| Compound | Case | Method | Remark | Nuclear quadrupole interaction constant C_Q(¹¹⁵In) [MHz] |
|---|---|---|---|---|
| amorphous mixed oxide of indium, gallium and zinc in the atomic proportions 2:1:1 | In atom (bonded to 6 O; 3.72 Å from the defect) at an O vacancy with one H 2.1 Å away (charge -1; as H on metal; the missing O was bonded to 2 In and 1 Ga; the metals nearest to the vacant site are Ga at 1.5 Å, In at 1.7 Å, In at 2.3 Å, Ga at 3.8 Å and In at 3.9 Å) | HSE06 on r2SCAN geometries | such values missed their lab check, which had only other elements; a learned potential made the glass; metals trap two of the electrons, and in HSE06 such forms are almost never as stable as charge +1 | 247 |